DFT results

hexagonal Fe3Sn by r2SCAN → transport spin polarisation Pt 73 %, lowest plasma frequency ωp along any direction 4.96 eV, free-carrier plasma frequency along the direction where it is highest 5.46 eV, ρλ 11.9 10⁻¹⁶ Ω m², resistivity × electron MFP, best axis 9.9 10⁻¹⁶ Ω m², ρλ along the worst axis 13.3 10⁻¹⁶ Ω m²
Sc6IrSb2 [P-62m] by PBE → net magnetization 0.00 μB per atom
Ca2Pt3Ga [R-3m] by r2SCAN → volume 18.5 Å^3/atom
ordered AgI0.75Br0.25 [Pm-3m] by an optimally tuned hybrid (PBE-based) → tuned short-range Fock exchange fraction α 35.6 %, spread Ω of the Wannier function used in the optimal tuning 2.52 Å²
CsHSe [P4/nmm] by r2SCAN → net magnetization 0.00 μB per atom
α-Na2S2 [P-62m] by r2SCAN → static dielectric constant 6.5
YIrC2 [Amm2] by linear response in PBEsol → dimensionless e-ph coupling constant 0.39
Er3CuSiS7 [P63] by r²SCAN, for one domain at 0 K → magnitude of the longitudinal piezoelectric coefficient d33 along c 45.9 pC/N